Calculated properties

Mg₄Nb₂O₉(0001) with a Cu(111) overlayer by r2SCAN+rVV10 (remark: this method failed a lab check: work of separation) -> work of separation 0.777 J/m²
CaF₂(110) with a Ta₂N(10-10) overlayer by r2SCAN+rVV10 (remark: this method failed a lab check: work of separation) -> work of separation 1.13 J/m²
InP(110) with a FeP₂(101) overlayer, coincidence cell 2 by r2SCAN+rVV10 -> work of separation 1.50 J/m², shortest distance across 2.16 Å, interface dipole 0.174 eV
LiF(110) (rock salt type)–Cd(0001) interface by r2SCAN+rVV10 (remark: this method failed a lab check: a work of adhesion's change between two substrates) -> work of separation 0.420 J/m², work of adhesion (at most twice the metal's surface energy) 0.420 J/m², contact angle 95.0 degrees